Formula; Space group; System; Method; Remark; Result
Ca6 O1 Si2; #14; substitutional Hf on the Ca site (site 1 of 3), sublattice concentration 1/24; DFT (r2SCAN); doubtful; largest spin moment on one atom 0.276 μB
Ga2SiSe; I-42d; S substituting for Se, 1 in 16; r2SCAN+rVV10; -; "calculated widest gap near the Fermi level 1.339 eV; calculated gap between filled and empty levels 1.339 eV"
Br4 Nb1 O1 Tl1; #5; two-dimensional structure, 1-layer; optB88-vdW; -; mean electron mass 0.60 m_e
S4 Sb1 V1; #10; two-dimensional structure, 1-layer; r2SCAN+D3(BJ); doubtful; density of states within about 0.2 eV of the Fermi level 0.338 states/eV per atom
Al2 Sc1 Si1; #123; substitutional In on the Al site, sublattice concentration 1/16; hybrid DFT (HSE06); -; substitution energy 0.46 eV
Heusler Co2MnGa; #225; substitutional Mo on the Co site, sublattice concentration 1/16; DFT (r2SCAN); doubtful; substitution energy 1.24 eV
Pb2SnS2Te; P-3m1; -; PET-OMat-S (machine-learned potential); -; lowest optical phonon at the zone centre (negative if imaginary) -42.24 cm⁻¹
Ag2GeSTe2; Cmc21; (100) surface, 13.0 Å film; hybrid DFT (HSE06); -; electron affinity 4.23 eV
Ir5 Mo1 Ti4; #123; -; PET-OMAD-S (machine-learned potential); -; volume 14.6 Å³/atom
C1 Cr2 Sc2 Si2; #12; -; DFT (r2SCAN); without LO-TO splitting; top optical phonon 759 cm-1
Ir4 N3 P5; #1; -; hybrid DFT (HSE06); -; calculated band gap 0.88 eV
RhCo4; I4/mmm; -; DFT (r2SCAN); -; "transverse speed of sound in a polycrystal 3.216 km/s; elastic Debye temperature 472.0 K"
Al4 S3 Te1; #221; -; DFT (PBEsol); -; energy of formation -0.39 eV/atom
Cu3 Ni1 Sc4; #123; -; DFT (r2SCAN); -; volume 16.6 Å³/atom
Au2 In2 Sn1; #164; -; DFT (r2SCAN); -; energy of formation -0.16 eV/atom
La5 N1 S4(110); #139; 8.6 Å thick film; DFT (r2SCAN); -; work function 1.99 eV